First-principles data

HSE12s predicts that a (111) slab of cubic Na₂PdH₆ (space group Fm3̄m) (slab thickness = 16.7 Å) has a VBM depth below vacuum of 6.41 eV.
WC predicts that a neutral Ag vacancy (6-fold site) in LaAg5 (space group F-43m) (24-atom cell, La-rich) (remark: doubtful: it includes the strain energy of another functional's geometry) has a formation energy of 0.94 eV.